formula & space group & method & result \\
\hline
monoclinic CdZnHgSe₃ & Cc & Stillinger-Weber (force field) & S-wave velocity of the polycrystalline material 1.987 km s⁻¹; Debye temperature from elastic wave velocities 222.8 K \\
monoclinic Al₄SiGe₃P₄ & Cm & AK13 & reciprocal of the direction-averaged inverse hole effective mass 0.275 m₀ \\